Calculated properties

Formula	Space group	System	Functional	Remark	Result
Ga2AlAs2Sb	P3m1	+1.5% uniaxial strain along [11-20]	PET-OMat-S (machine-learned potential)	-	volume per atom 26 Å3/atom
trigonal palladium aluminum silicide PdAl2Si2	P-3m1	-	PET-OMAD-S (machine-learned potential)	-	volume per atom 17 Å3/atom
Ag2Cu2Al	R3m	-0.8% biaxial strain in the (0001) plane	EAM (force field)	-	strain energy per atom 1.141 meV atom⁻¹; average in-plane stress (tensile positive) -1.524 GPa
NbWSe2Te2	P3m1	+3% biaxial strain in the (0001) plane, other dimensions held	r2SCAN+rVV10	-	electronic density of states near the Fermi level (within about 0.2 eV) 0.540 states/eV per atom
tetragonal calcium scandium niobium oxide Ca2ScNbO6	P4/mmm	-	r2SCAN	-	a-axis lattice constant 4.004 Å; c 8.059 Å; density ρ 4.037 g/cm^3; ⟨dNN⟩ 2.107 Å
trigonal SrAlSiH	P3m1	-	rVV10	-	elastic constant C33 64.86 GPa; elastic constant C44 38.47 GPa; Poisson's ratio (Voigt–Reuss–Hill average) 0.194; longitudinal acoustic velocity (polycrystalline average) 5.845 km s⁻¹; transverse sound velocity vt of the polycrystalline aggregate 3.603 km s⁻¹; elastic Debye temperature θD 441.0 K
orthorhombic tungsten molybdenum oxide W2MoO9	Cmmm	biaxial ε∥ = +1%, (001) plane	PBEsol	doubtful: the gap is so narrow that the bands may be inverted	electron effective mass m* 0.22 m_0
trigonal cadmium mercury zinc telluride CdHgZnTe3	P3m1	biaxial ε∥ = -2.4%, (0001) plane	PET-MAD-S 1.6 (machine-learned potential)	without LO-TO splitting	highest phonon wavenumber at q = 0 (without LO–TO splitting) 184 cm-1